germanium-I, complex formed by an antimony substitutional and an arsenic substitutional, energetically preferred configuration in each charge state | DD-r²SCAN (remark: the pair may not be bound) | (2+/0) CTL above the VBM: 0.38 eV | shift per unit pressure of the (+2/0) defect level measured from the valence band edge, E_T − E_V: -7 meV/GPa | rate of change with pressure of E_C − E_T for the (+2/0) level: 56 meV/GPa
monoclinic hafnium oxide [P2₁/c, #14], complex formed by a copper interstitial and a lutetium atom occupying a hafnium lattice site, energetically preferred configuration in each charge state | HSE (remark: not checked against measurements) | (2+/1+) CTL above the VBM: 0.86 eV | shift per unit pressure of the (+2/+1) defect level measured from the valence band edge, E_T − E_V: -5 meV/GPa | rate of change with pressure of E_C − E_T for the (+2/+1) level: 5 meV/GPa